DFT results

According to r2SCAN+rVV10, Ag$_2$GeO$_3$ [P4$_2$/n] has a bulk modulus of 77 GPa.

According to r2SCAN+rVV10, the (001) surface of WMo2Se2S4 [Cmcm] has a specific surface energy of 0.19 J/m².

According to r2SCAN+rVV10, CoS$_3$Zn$_2$ [I$\bar{4}$m2] has a shear elastic modulus of 35 GPa and a modulus of elasticity in tension of 92 GPa.

According to HSE06 hybrid DFT, BaNa$_2$S$_2$ [P$\bar{3}$m1] has a volume of 27.0 A^3/atom.

At the the Bethe-Salpeter equation for an X-ray absorption spectrum (on r2SCAN's bands) level, F$_{12}$S$_2$Si [Pnnm] shows a BSE absorption cross-section at the first S K-edge peak of 1.50 Mb.

According to r2SCAN meta-GGA, CoFe$_2$S$_4$ [Imma] has a ΔE$_f$ of -0.51 eV atom⁻¹.

At the r2SCAN+rVV10 with independent particles and HSE06's gap level, InS [P$\bar{3}$m1] shows a spread in the absorption edge across light polarizations of 1.32 eV, an independent-particle electronic dielectric constant of 6.61, a photovoltaic efficiency limit for an absorber thickness of 500 nm of 26.3 % and an α at λ = 589 nm of 2.26 per μm.

At the r2SCAN+U level, CuZnVO4 [C2221] shows a ΔE$_f$ of -1.76 eV atom⁻¹.